{"formula": "dicobalt hexacarbonyl tert-butylacetylene adsorbed on bare monoclinic HfO2(-111)", "case": "coverage 0.76 per nm², reacted: 3 of its O on 1 Hf, 1 of its Co on 1 O, rearranged, and in the adsorbate 1 Co-C bond opened and 1 C-C and 2 Co-C bonds formed", "xc": "RPBE-D3//r²SCAN+rVV10", "remark": "not checked against measurements; other products may be lower", "reactive adsorption energy E_ads vs. gas-phase adsorbate (more negative = stronger binding) [eV]": -1.21}
{"formula": "PCl3 adsorbed on bare Si(100), with buckled dimers (p(2×2))", "case": "coverage 0.85 per nm², reacted: split into P (on Si) and 3 × Cl (on Si), 3 P-Cl bonds opened", "xc": "r²SCAN+rVV10", "remark": "this method missed its lab check; other products may be lower", "reactive adsorption energy E_ads vs. gas-phase adsorbate (more negative = stronger binding) [eV]": -5.36}